Simulation summary

When Si_Pb in orthorhombic plumbic oxide (Pnma, no. 62) (substitution level 1/8) is calculated with TM (remark: doubtful: the average over energy may be far from the value at the Fermi level itself, and can even change the other way), the DOS within ~0.4 eV of E_F is 0.297 states/eV per atom.

We ran BEEF-vdW on Hf5Ta2C7 (C2/m) and found that its DOS within ~0.4 eV of E_F is 0.223 states/eV per atom.

When Ag_Ca^0 in tetragonal Sr2CaAg2 (P4/mbm, no. 127) (30 atoms/cell) is calculated with HISS, the DOS within ~0.4 eV of E_F is 0.544 states/eV per atom.

When Zn_Cu^0 (4-fold site) in cubic Cu5ZnO8 (F-43m, no. 216) (28 atoms/cell) is calculated with DFT-LDA, the DOS within ~0.4 eV of E_F is 0.979 states/eV per atom, the total magnetization of the cell is 0.000 μB and the maximum atom-resolved spin moment is 0.000 μB.